Computed values

An O atom (neighbours Ga at 1.81 Å (which has 3 O), Zn at 1.95 Å (4 O), In at 2.05 Å (5 O); 3.09 Å from the defect) at an O vacancy (charge +1; the missing O was bonded to 1 In, 2 Ga and 1 Zn; nearest metals Ga at 1.8 Å, Zn at 2.1 Å, In at 2.3 Å, Ga at 2.3 Å and Ga at 3.4 Å) in amorphous InGaZnO4 was studied in LAK on r²SCAN geometries (remark: a learned potential made the glass; it may ionize in a larger cell; this form is never the stable one in HSE06), where its net s spin on the atom (in its PAW sphere) equals 0.006 electrons and its net p spin on the atom (in its PAW sphere) equals 0.044 electrons.